DFT results

[r²SCAN+rVV10] La2Ru2I [No. 194]: mass per unit volume = 7.05 g/cm3, formation energy with respect to competing phases = 1 meV atom⁻¹, atomization energy per atom = 5.35 eV per atom, DOS(EF) = 0.31 per eV per atom